crystal, symmetry, case, functional, remark, result
wurtzite GaN, P63mc, "Nb on Ga's site, charge +1, 1 unpaired electron, no free-carrier scattering, 1e20 defects/cm³, averaged over directions", r2SCAN + T-matrix and Boltzmann transport, this method missed its lab check on dopants that give free carriers; leaves out scattering by the defect's spin or reorientation, lattice thermal conductivity κ_L at room temperature in the mass-only approximation for defect scattering 208 W m⁻¹ K⁻¹
ZnInGaO4, R3m, "Gd on In's site, ordered model, neutral, averaged over directions", PBEsol (partly with r2SCAN force constants) + T-matrix and Boltzmann transport, "the same calculation in r2SCAN missed its lab check; the real, disordered material conducts heat much less well", "300 K lattice thermal conductivity at a defect density of 1E17 cm-3 22.7 W m⁻¹ K⁻¹; lattice thermal conductivity (LTC) with 1 × 10^18 defects/cm^3 at room temperature 22.7 W m⁻¹ K⁻¹; κ_ph (T = 300 K, n_def = 1 × 10¹⁹ cm⁻³) 22.5 W m⁻¹ K⁻¹; k_ph (300 K, defect conc. 1e20 cm⁻³) 20.7 W m⁻¹ K⁻¹; κ_lat(300 K) at a defect concentration of 1×10²¹ cm⁻³ 15.1 W m⁻¹ K⁻¹"
zinc-blende SiC, -, "Au_C center, q = +2, S = 1/2, no scattering by free electrons or holes", r2SCAN + T-matrix and Boltzmann transport, "this method missed its lab check on dopants that give free carriers; the defect's scattering is probably a little low; leaves out scattering by the defect's spin or reorientation; may not be converged in the phonon mesh; rough, as its electronic state depends on the k-points; its structure depends on the supercell's size", "300 K lattice thermal conductivity at a defect density of 1E17 cm-3 501 W m⁻¹ K⁻¹; lattice thermal conductivity (LTC) with 1 × 10^18 defects/cm^3 at room temperature 472 W m⁻¹ K⁻¹; κ_ph (T = 300 K, n_def = 1 × 10¹⁹ cm⁻³) 348 W m⁻¹ K⁻¹; k_ph (300 K, defect conc. 1e20 cm⁻³) 133 W m⁻¹ K⁻¹"
zinc-blende InAs, -, "Mg_i center, charge state +2, free-carrier scattering neglected", PBEsol (partly with r2SCAN force constants) + T-matrix and Boltzmann transport, the same calculation in r2SCAN missed its lab check on dopants that give free carriers; the defect's scattering is probably a little low; the host's gap nearly or wholly closes in this functional, "300 K lattice thermal conductivity at a defect density of 1E17 cm-3 20.8 W m⁻¹ K⁻¹; lattice thermal conductivity (LTC) with 1 × 10^18 defects/cm^3 at room temperature 20.7 W m⁻¹ K⁻¹; κ_ph (T = 300 K, n_def = 1 × 10¹⁹ cm⁻³) 19.5 W m⁻¹ K⁻¹; k_ph (300 K, defect conc. 1e20 cm⁻³) 14.5 W m⁻¹ K⁻¹; κ_lat(300 K) at a defect concentration of 1×10²¹ cm⁻³ 7.88 W m⁻¹ K⁻¹"
corundum-type Ga2O3, -, "P_O center, q = +5, P relaxed off-site to a vacancy–interstitial-like geometry, no electron–phonon scattering, defect density 1e20 cm⁻³, isotropic average", PBEsol (partly with r2SCAN force constants) + T-matrix and Boltzmann transport, the same calculation in r2SCAN missed its lab check on dopants that give free carriers, lattice thermal conductivity κ_L at room temperature in the mass-only approximation for defect scattering 15.2 W m⁻¹ K⁻¹
zinc-blende AlP, -, "Sn_P center, charge state +1, 2 unpaired electrons, free-carrier scattering neglected, defect concentration 1 × 10²⁰ cm⁻³", r2SCAN + T-matrix and Boltzmann transport, "this method missed its lab check on dopants that give free carriers; leaves out scattering by the defect's spin or reorientation; rough, as its electronic state depends on the k-points", lattice thermal conductivity κ_L at room temperature in the mass-only approximation for defect scattering 47.7 W m⁻¹ K⁻¹
zinc-blende GeSi, F-43m, "Fe_Si center, ordered model, q = -2, spin moment 4 μ_B, without phonon-carrier scattering, n_def = 1×10²⁰ cm⁻³", r2SCAN + T-matrix and Boltzmann transport, "this method missed its lab check on dopants that give free carriers; leaves out scattering by the defect's spin or reorientation; the real, disordered material conducts heat much less well", phonon thermal conductivity k_ph at room temperature for a Casimir length of 20 nm 7.48 W m⁻¹ K⁻¹; phonon thermal conductivity k_ph at room temperature for a Casimir length of 100 nm 14.9 W m⁻¹ K⁻¹; phonon thermal conductivity k_ph at room temperature for a Casimir length of 1000 nm 26.6 W m⁻¹ K⁻¹
c-In2O3, -, "Ca_In center, In(C2) site, q = +1, without phonon-carrier scattering, n_def = 1e20 cm⁻³", PBEsol (partly with r2SCAN force constants) + T-matrix and Boltzmann transport, the same calculation in r2SCAN missed its lab check on dopants that give free carriers; the defect's scattering is probably a little low, lattice thermal conductivity at room temperature with defect scattering from force-constant changes only 10.6 W m⁻¹ K⁻¹
diamond cubic Si, Fd-3m, "Co_i center, charge state +1, 2 unpaired electrons, free-carrier scattering neglected, defect concentration 1 × 10²⁰ cm⁻³", HSE06 (partly with r2SCAN force constants) + T-matrix and Boltzmann transport, the same calculation in r2SCAN missed its lab check on dopants that give free carriers; leaves out scattering by the defect's spin or reorientation, lattice thermal conductivity κ_L at room temperature with the defect modeled as a massless force-constant perturbation 149 W m⁻¹ K⁻¹
β-Si3N4, P63/m, "As_N center, defect in charge state -2 on the 6h N site, As in off-site relaxation, free carriers not counted as phonon scatterers, directional average", PBEsol (partly with r2SCAN force constants) + T-matrix and Boltzmann transport, "the same calculation in r2SCAN missed its lab check on dopants that give free carriers; the defect's scattering is probably a little low; may not be converged in the phonon mesh; rough, as it's largely extrapolated to long waves; this method makes the pure crystal's conductivity far too high", κ_lat(300 K) at a defect concentration of 1×10²¹ cm⁻³ 19.1 W m⁻¹ K⁻¹